DFT results

r²SCAN+rVV10 gives Ni_4 on Si(111):CH₃, one CH₃ per outermost Si atom (minimum-energy surface-parallel geometry) (remark: may include a change of the surface itself; an atom lies within the surface; the flat form isn't level) a minimum Ni-Ni interatomic distance in the cluster of 2.53 Å, a nearest-neighbor distance to a surface H atom of 1.71 Å, a Hirshfeld-partitioned net spin moment on the supported cluster of 0.0 μ_B and a cluster–substrate binding energy excluding the relaxation of the detached cluster (positive = bound) of 11.05 eV.